bare TiN(100) surface versus an amorphous SiO2 surface with 4.1 OH per nm², initial uptake of MoOCl4 after the inhibitor (dimethylamino)trimethylsilane (100 Pa; a layer with a one-molecule gap in each cell wherever it stays), precursor at 10 Pa; transition-state theory on optB88-vdW//r2SCAN+rVV10 (no better than guessing on published processes) (remark: r2SCAN+rVV10 missed its lab check on sticking probabilities; first steps on ideal surfaces, not a film's selectivity; one patch of a glass that a learned potential made; the slab has a lower form; this approach missed its lab check on selectivity); lg of the uptake rate on TiN(100) relative to that on SiO2, at 250 °C: 6.2